First-principles data

BaCaZnSb$_{2}$ (Cmc2$_{1}$) was studied in r2SCAN+rVV10, where its V$_{zz}$(Ba) equals 4.38 ×10²¹ V/m², its EFG asymmetry parameter η at the Ba site equals 0.81, its Ba quadrupolar coupling constant C$_{Q}$ (absolute value) equals 25.0 MHz, its highest ν$_{NQR}$(Ba) equals 13.8 MHz, its V$_{zz}$(Ca) equals 1.18 ×10²¹ V/m² and its EFG asymmetry parameter η at the Ca site equals 0.05.

Within DFT-r2SCAN, Zr$_{3}$TlIn$_{2}$ (P4/mmm) is found to have a V$_{zz}$(Tl) of -37.9 ×10²¹ V/m², an EFG asymmetry parameter η at the Tl site of 0.00, a V$_{zz}$(In) of -14.7 ×10²¹ V/m², an EFG asymmetry parameter η at the In site of 0.00, an In quadrupolar coupling constant C$_{Q}$ (absolute value) of 274 MHz and a highest ν$_{NQR}$(In) of 45.7 MHz.

C$_{14}$H$_{10}$CuN$_{2}$O$_{8}$ (P$\bar{1}$) was studied in r2SCAN+rVV10, where its V$_{zz}$(N) equals -1.91 ×10²¹ V/m², its EFG asymmetry parameter η at the N site equals 0.85, its N quadrupolar coupling constant C$_{Q}$ (absolute value) equals 0.946 MHz, its highest ν$_{NQR}$(N) equals 0.912 MHz, its V$_{zz}$(Cu) equals -6.73 ×10²¹ V/m² and its EFG asymmetry parameter η at the Cu site equals 0.43.

Ce$_{2}$W$_{2}$N$_{5}$H (Amm2) was studied in DFT-r2SCAN, where its V$_{zz}$(W) equals 34.4 ×10²¹ V/m², its EFG asymmetry parameter η at the W site equals 0.06, its V$_{zz}$(H) equals 0.68 ×10²¹ V/m², its EFG asymmetry parameter η at the H site equals 0.01, its H quadrupolar coupling constant C$_{Q}$ (absolute value) equals 0.047 MHz and its highest ν$_{NQR}$(H) equals 0.035 MHz.

Within DFT-r2SCAN, CaSc$_{3}$Ru$_{2}$ (P4/mmm) is found to have a V$_{zz}$(Ca) of -1.94 ×10²¹ V/m², an EFG asymmetry parameter η at the Ca site of 0.00, a Ca quadrupolar coupling constant C$_{Q}$ (absolute value) of 1.92 MHz, a highest ν$_{NQR}$(Ca) of 0.411 MHz, a V$_{zz}$(Ru) of 3.15 ×10²¹ V/m² and an EFG asymmetry parameter η at the Ru site of 0.00.

SrSc$_{4}$In$_{5}$ (P4/mmm) was studied in DFT-r2SCAN, where its V$_{zz}$(Sr) equals -3.12 ×10²¹ V/m², its EFG asymmetry parameter η at the Sr site equals 0.00, its Sr quadrupolar coupling constant C$_{Q}$ (absolute value) equals 23.0 MHz and its highest ν$_{NQR}$(Sr) equals 3.83 MHz.

CaGa2Al2 (I4/mmm) was studied in DFT-r2SCAN, where its V$_{zz}$(Ca) equals 0.69 ×10²¹ V/m², its EFG asymmetry parameter η at the Ca site equals 0.00, its Ca quadrupolar coupling constant C$_{Q}$ (absolute value) equals 0.679 MHz, its highest ν$_{NQR}$(Ca) equals 0.146 MHz, its V$_{zz}$(Ga) equals 0.22 ×10²¹ V/m² and its EFG asymmetry parameter η at the Ga site equals 0.00.

Within DFT-r2SCAN, NaZn(SO$_{4}$)F (C2/c) is found to have a V$_{zz}$(Na) of -1.48 ×10²¹ V/m², an EFG asymmetry parameter η at the Na site of 0.98, a Na quadrupolar coupling constant C$_{Q}$ (absolute value) of 3.71 MHz, a highest ν$_{NQR}$(Na) of 2.13 MHz, a V$_{zz}$(Zn) of -6.26 ×10²¹ V/m² and an EFG asymmetry parameter η at the Zn site of 0.41.